Simulation summary

| compound | space group | system | theory | remark | maximum zone-center phonon frequency (no LO-TO splitting) [cm-1] |
|---|---|---|---|---|---|
| CuAu-ordered Ga0.5Al0.5As | P-4m2 | +1% [001] uniaxial strain | GFN1-xTB (tight binding) | without LO-TO splitting | 328 |
| Sr2ZrHfO6 | I4/m | - | SevenNet-l3i5 (machine-learned potential) | without LO-TO splitting | 794 |
| Sn3ZrSe8 | P-3m1 | - | MACE-MPA-0+D3(BJ) (machine-learned potential) | without LO-TO splitting | 228 |
| Mn3Cu2O5 | R-3m | - | MACE-MPA-0 (machine-learned potential) | without LO-TO splitting | 379 |
| ordered Zr0.5Ti0.5Si | Cmmm | - | PET-OMAD-S (machine-learned potential) | without LO-TO splitting | 358 |
| GeSi2N4 | R3m | +3% axial strain along [0001] at fixed cross-section | PBE | without LO-TO splitting | 875 |
| LaHgAl3 | I4mm | - | r2SCAN | without LO-TO splitting | 343 |
| ordered Mg0.5Zn0.5O | R3m | under 6 GPa pressure | PBE | without LO-TO splitting | 561 |
| AlB5As6 | Amm2 | - | GFN1-xTB (tight binding) | without LO-TO splitting | 946 |
| ordered NaMg0.5Zn0.5 | P6_3/mmc | same cell size and shape as Na2MgCd | LDA | without LO-TO splitting | 184 |
| 2H-WTe2 | - | - | LDA | without LO-TO splitting | 249 |
| ZrTa2TiSi4 | Pmm2 | - | PET-OMAD-S (machine-learned potential) | doubtful: it relaxed to a cell whose proportions differ from the given one's by over 8%; without LO-TO splitting | 413 |